First-principles data

Formula & System & Functional & Remark & Arrhenius activation energy at 250 °C, relative to the adsorbed state [eV] & log10 of the forward prefactor in s⁻¹ at 250 °C, with the adsorbed state as the initial state & log10 of the rate constant from the adsorbed state in s⁻¹ at 250 °C & Decadic logarithm of the reverse reaction rate constant, k in s⁻¹, at 250 °C & Activation energy from the local Arrhenius slope for gaseous product desorption at 250 °C [eV] & log10 of the frequency factor for desorption of the gaseous product in s⁻¹ at 250 °C \\
\hline
amorphous SiO2 with 4.1 OH per nm² & reaction O-H* + Ru(EtCp)2 → O-Ru(EtCp)* + EtCpH (Ru(EtCp)2 = bis(ethylcyclopentadienyl)ruthenium) at a full inhibitor layer of 1,3-dimethylimidazol-2-ylidene (bound by IMe + H* → C5H9N2*; 0.7 per nm²), 1.45 nm² cell, gas at 10 Pa & transition-state theory on r2SCAN+rVV10 & not checked against measurements; one patch of a glass that a learned potential made; the slab has a lower form; with estimated vibrations & 2.11 & 11.1 & -9.3 & 4.4 & 1.78 & 17.7 \\